First-principles data

Formula & Space group & System & Method & Surface energy [J/m2] \\
\hline
HfW4C5 & P63/mmc & (10-11) surface & DFT (r2SCAN) & 3.42 \\